With HSE06, we obtain for Ge on Al's site next to a vacancy of N in wurtzite AlN in P63mc (charge -1, spin 1/2, about Cs symmetry, nucleus: N with 3 Al at 1.87 to 1.90 Å and 1 Ge at 2.01 Å, 4.37 Å from the atom with the most spin, mean of 2 alike) (remark: this charge is never the stable one) a principal ¹⁴N hyperfine value (smallest in size) of 9.68 MHz, a principal ¹⁴N hyperfine value (middle in size) of 9.72 MHz, a principal ¹⁴N hyperfine value (largest in size) of 13.1 MHz and a core-polarization part of the isotropic ¹⁴N hyperfine coupling of -0.91 MHz.